DFT results

Task: estimate the PBEsol result for AlCo₂Mo [P4/mmm].
Answer: density 8.436 g/cm³, mean distance to the nearest neighbour 2.473 Å, lattice constant a 2.689 Å, lattice constant c 6.554 Å and mean distance from the Mo site to its 12 nearest neighbours 2.622 Å

Task: estimate the PBEsol result for C₃Ge₅ [P4̄3m].
Answer: density 5.795 g/cm³, mean distance to the nearest neighbour 2.080 Å, lattice constant a 4.854 Å, mean distance from Ge to its 4 nearest neighbours 2.138 Å and mean distance from C to its 4 nearest neighbours 2.054 Å

Q: What does PBEsol give for strontiofluorite (strontium difluoride) (-3.6% biaxial strain parallel to (001))?
A: The density is 4.548 g/cm³, the mean distance to the nearest neighbour is 2.463 Å, the shortest distance from Sr to its first shell of neighbours is 2.463 Å, the longest distance from Sr to its first shell of neighbours is 2.463 Å and the strain normal to the (001) plane is 2.915 %.
As measured, unstrained SrF2 (Fm-3m) has a density of 4.2 g/cm³.

Task: estimate the PBEsol result for NbW [P4/nmm] (superlattice with a 4 + 4 repeat).
Answer: density 13.94 g/cm³, mean distance to the nearest neighbour 2.763 Å, lattice constant a 3.193 Å, lattice constant c 12.93 Å, mean distance from Nb to its 8 nearest neighbours 2.803 Å and mean distance from W to its 8 nearest neighbours 2.751 Å

Task: estimate the PBEsol result for AlGaP₂ [P3m1].
Answer: density 3.245 g/cm³, mean distance to the nearest neighbour 2.360 Å, lattice constant a 3.847 Å, lattice constant c 6.333 Å and mean distance from the P site to its 4 nearest neighbours 2.362 Å

Q: What does PBEsol give for CaAl2Se4 [I-4]?
A: The density is 3.844 g/cm³, the mean distance to the nearest neighbour is 2.471 Å, the lattice constant a is 6.588 Å, the lattice constant c is 8.160 Å and the mean distance from the Ca site to its 4 nearest neighbours is 2.956 Å.

Task: estimate the PBEsol result for CdO₂Zn [P4/mmm].
Answer: density 7.505 g/cm³, mean distance to the nearest neighbour 2.260 Å, mean distance from Cd to its 6 nearest neighbours 2.264 Å and mean distance from Zn to its 6 nearest neighbours 2.264 Å

Task: estimate the PBEsol result for zinc-blende BP [F-43m] (+2.4% uniaxial strain along [001]).
Answer: density 2.959 g/cm³, mean distance to the nearest neighbour 1.968 Å, shortest distance from P to its first shell of neighbours 1.968 Å, longest distance from P to its first shell of neighbours 1.968 Å and mean transverse strain -0.418 %
In experiments on unstrained BP (cubic, F-43m), the density is 2.97 g/cm³ (theoretical density).